When MgZn4S3Te2 (Imm2) (+1% uniaxial strain along [100]) is calculated with HSE06, the computed Eg is 2.03 eV.
When ordered Sn₀.₇₅Ge₀.₂₅Se (#8) (at 1.5 GPa) is calculated with HSE06, the computed Eg is 0.69 eV.